{"formula": "amorphous InGaZnO4 of low density (5.53 g/cm³)", "case": "In atom (bonded to 5 O; 2.54 Å from the defect) at interstitial H (charge -1; as a hydroxyl; nearest metals Zn at 2.3 Å, In at 2.5 Å, In at 2.6 Å, In at 3.0 Å and Ga at 3.5 Å)", "xc": "DFT-r2SCAN", "remark": "not checked against measurements; a learned potential made the glass; metals trap two of the electrons, and in HSE06 such forms are almost never as stable as charge +1; includes a lasting rearrangement of the glass; without the cell's charged background, about 0.2 eV higher per unit of positive charge; with the core hole its sign may differ", "initial-state chemical shift of the In 1s binding energy from its mean in the defect-free film [eV]": -0.12, "In 1s binding energy shift without final-state effects, relative to the same atom in the absence of the defect [eV]": -0.51}